- CaPb4S5 (space group I4/m), neutral sulfur-site vacancy (V(S)) (next to 2 Ca and 4 Pb), 40-atom cell: DFT-LDA (remark: doubtful) computed largest spacing between adjacent energy levels near the Fermi level 0.354 eV
- SiC2N4 (space group Pn-3m): DD-RSH-CAM computed largest spacing between adjacent energy levels near the Fermi level 7.615 eV, computed ε(lowest unoccupied) − ε(highest occupied) 7.615 eV
- Cd4MgS5 (space group Cm): DD-r2SCANH computed largest spacing between adjacent energy levels near the Fermi level 2.825 eV, computed ε(lowest unoccupied) − ε(highest occupied) 2.825 eV
- Br5Cs2IZr (space group I4mm), rubidium substituting for cesium (Rb(Cs)), 1 in 8: HSE06 hybrid DFT computed largest spacing between adjacent energy levels near the Fermi level 3.333 eV, computed ε(lowest unoccupied) − ε(highest occupied) 3.333 eV
- C6HfSi2Ti3 (space group P3m1): HSE06 hybrid DFT computed largest spacing between adjacent energy levels near the Fermi level 1.480 eV, computed ε(lowest unoccupied) − ε(highest occupied) 1.480 eV
- In8S3Se3Te2 (space group Pm), zinc substituting for indium (Zn(In)) (site 3 of 8), 1 in 16: HSE06+D3(BJ) computed largest spacing between adjacent energy levels near the Fermi level 0.969 eV, computed ε(lowest unoccupied) − ε(highest occupied) 0.000 eV
- Ba3F3N (space group P2_1/m), selenium substituting for nitrogen (Se(N)), 1 in 4: MS1 computed largest spacing between adjacent energy levels near the Fermi level 0.925 eV, computed ε(lowest unoccupied) − ε(highest occupied) 0.274 eV
- Cl6In2KLa (space group R3), neutral hydrogen in an interstitial position (H(i)), 30-atom cell: HSE06 hybrid DFT computed largest spacing between adjacent energy levels near the Fermi level 2.078 eV, computed ε(lowest unoccupied) − ε(highest occupied) 1.493 eV, total spin moment per cell 1 μ_B